DFT results

Task: estimate the transition-state theory on optB88-vdW//r2SCAN+rVV10 result for tricarbonyl(trimethylenemethane)ruthenium adsorbed on a full inhibitor layer of methanesulfonic acid (bound by MeSO3H + OH* → CH3SO3* + H2O; 3.4 per nm²) on a-SiO$_{2}$ (4.1 OH/nm²) (1.45 nm² supercell, gas pressure 10 Pa) (remark: not checked against measurements; one patch of a glass that a learned potential made; the slab has a lower form; with estimated vibrations).
Answer: log10 of the equilibrium fractional coverage by the intact molecule at 250 °C, ignoring reactions -6.5